Simulation summary

With r²SCAN+SOC, we obtain for the (010) surface of TiTaMo4 in Cmmm (4.8 Å film) a vacuum work function of 3.63 eV. Calculations on AgPd5 (110) in P4/mmm (11.7 Å thick film) with HISS yield a calculated E_g of 0.00 eV. With DFT-LDA, we obtain for ZrNbSn2Te2Se6 in Pm (remark: doubtful: it includes the strain energy of another functional's geometry) a mixing energy relative to ZrNbSn2Te8 and ZrNbSn2Se8 in the Pm structure of 4.777 meV/atom. Calculations on cotunnite lead(II) chloride (001) in Pnma (10.0 Å thick film) with r2SCAN meta-GGA yield a surface energy per unit area of 0.32 J m-2. With GGA-PBEsol, we obtain for the (001) face of lutetium dodecaboride (LuB12) in Fm-3m (7.4 Å thick film) a D(E) averaged from about 0.2 eV below to about 0.2 eV above E_F of 0.255 states/eV per atom. Calculations on neutral interstitial Ga in GaTi3C in Pm-3m (40-atom simulation cell) with r²SCAN+SOC yield a D(E) averaged from about 0.4 eV below to about 0.4 eV above E_F of 0.700 states/eV per atom. Calculations on Co2Fe2Mn3 (11-20) in R-3m (4.8 Å thick film) with HSE06 hybrid DFT (remark: doubtful) yield a calculated E_g of 0.00 eV. With r2SCAN meta-GGA, we obtain for an Y dopant on a Sr site in strontium scandate (SrSc2O4) in Cmcm (1 out of 6) a lattice parameter a of 3.172 Å, a b of 10.39 Å, a c lattice constant of 10.54 Å, an average distance from the dopant site to its 6 nearest neighbors of 2.370 Å and a relative change in volume per atom of -1.329 %. Calculations on mercuric sulfide (HgS) in Cmc21 with GGA-PBEsol yield a polycrystalline shear modulus in the Voigt-Reuss-Hill approximation of 15.76 GPa, a VRH Young's modulus of 43.47 GPa, a Voigt-Reuss-Hill Poisson ratio ν_VRH of 0.379, a polycrystalline longitudinal sound velocity of 3.259 km/s, a polycrystalline transverse sound velocity of 1.439 km/s and a Debye temperature Θ_D from the average sound velocity of 164.6 K. In the lab, HgS (cinnabar, P3121) shows a longitudinal speed of sound of 2.4 km/s and a transverse speed of sound of 1.27 km/s. In the lab, HgS (phase not stated) shows a Debye temperature of 152 K (calorimetric, extrapolated to 0 K). With r2SCAN meta-GGA, we obtain for a neutral Y-on-Sb antisite defect in Pb2YSbO6 in C2/m (40 atoms per supercell, pure elements as reference) an E_f of -1.28 eV. Calculations on Ca4GeTe5 in I4 with PET-OMAD-S (machine-learned potential) yield a bulk modulus B of 37 GPa. Calculations on a sheet of LuH2Br with r2SCAN meta-GGA yield an IP of 4.96 eV. Calculations on AuCs2Br7 (100) in I4/mmm (11.9 Å thick film) with HSE06 hybrid DFT yield an electron affinity (EA) of 4.87 eV. Calculations on the (001) surface of MgScNi in Cmcm (5.7 Å film) with HSE06 hybrid DFT yield a D(E) averaged from about 0.2 eV below to about 0.2 eV above E_F of 0.608 states/eV per atom. Calculations on MoHfSi4 in P4/mmm with HSE06 hybrid DFT (remark: doubtful: it includes the strain energy of another functional's geometry) yield an E_f of -0.43 eV atom⁻¹. Calculations on TaTiSb (100) in I4/mmm (4.0 Å thick film) with r2SCAN meta-GGA yield an average nearest-neighbor distance of 2.769 Å, a film thickness (nucleus to nucleus) of 2.901 Å and a shortest nearest-neighbor distance of 2.738 Å. Calculations on PdBaP (11-20) in P63/mmc (6.2 Å thick film) with r²SCAN+SOC yield a vacuum work function of 2.87 eV. Calculations on neutral Li at an interstitial site in TiSiC2 in P-4m2 (32 atoms per supercell, pure elements as reference) with r2SCAN meta-GGA yield an E_f of 0.49 eV. Calculations on In2AgNi2 in P-3m1 with PET-OMat-S (machine-learned potential) (remark: without LO-TO splitting) yield a highest-frequency Γ mode without LO–TO splitting of 214 cm^-1. Calculations on a Hf dopant on a Pd site (site 1 of 3) in palladium(II) selenide (PdSe) in P42/m (1 out of 16) with AM05 (remark: doubtful: it includes the strain energy of another functional's geometry) yield a substitution energy E_sub of -2.26 eV. With HSE06 hybrid DFT, we obtain for RhIr2Fe (110) in Pmm2 (8.7 Å thick film) (remark: not the ground state; doubtful: it includes the strain energy of another functional's geometry) a surface energy per unit area of 2.29 J m-2. With HSE06 hybrid DFT, we obtain for a neutral Ti-site vacancy in RuTiK2O6 in Fm-3m (40-atom simulation cell) a D(E) averaged from about 0.4 eV below to about 0.4 eV above E_F of 0.177 states/eV per atom. Calculations on the (110) surface of Ti3V2N4 in C2/m (11.1 Å film) with HSE12s yield a calculated E_g of 0.00 eV. With r2SCAN meta-GGA, we obtain for Zn2AuBaSi (100) in I4mm (8.8 Å thick film) a surface energy per unit area of 0.83 J m-2. With HSE06 hybrid DFT, we obtain for Y4Se3STe2 in C2 a bulk modulus B of 44 GPa. With r²SCAN+SOC, we obtain for neutral H at an interstitial site in Ga2Sc4CN in P-3m1 (32-atom simulation cell) a D(E) averaged from about 0.4 eV below to about 0.4 eV above E_F of 0.368 states/eV per atom. With HISS, we obtain for a neutral Mo-on-Se antisite defect (site 1 of 2) in Mo2SSe2Te in P-6m2 (36-atom simulation cell) (remark: doubtful: the run may have ended in a false, metastable or unconverged electronic or spin state) a calculated occupied-unoccupied gap of 0.000 eV, a net spin magnetization integrated over the cell of 0.500 Bohr magnetons and a maximum atom-resolved spin moment of 0.261 Bohr magnetons. With HSE06 hybrid DFT, we obtain for RuNiSrGe2 in F222 a D(E) averaged from about 0.4 eV below to about 0.4 eV above E_F of 0.262 states/eV per atom. Calculations on the (100) surface of CaMnRhP2 in I-4m2 (7.9 Å film) with GGA-PBEsol (remark: doubtful) yield an average nearest-neighbor distance of 2.409 Å, a film thickness (nucleus to nucleus) of 6.107 Å and a shortest nearest-neighbor distance of 2.231 Å. Calculations on a neutral Rh vacancy (site 3 of 3) in Sr8Rh5 in Pm-3m (26-atom cell) with r2SCAN meta-GGA yield a D(E) averaged from about 0.4 eV below to about 0.4 eV above E_F of 0.630 states/eV per atom. With GGA-PBEsol, we obtain for a vanadium dopant on a Mo site (site 1 of 4) in Mo7Nb in P4/mmm (1 out of 28) a substitution energy E_sub of -0.35 eV. With GGA-PBEsol, we obtain for AuRb3KBr2Cl in Pm an E_f of -1.42 eV atom⁻¹.